Simulation summary

KNaYCl5 (space group C2/c, #15)
functional: r2SCAN+rVV10 shifted to the HSE06 gap
onset of direct absorption at 1 per μm: 6.38 eV
calculated onset above band gap: 0.15 eV
onset of direct absorption at 10 per μm: 6.58 eV
direct absorption at 589 nm: 0.00 per μm
efficiency of an ideal solar cell 0.5 μm thick by direct absorption: 0.0 %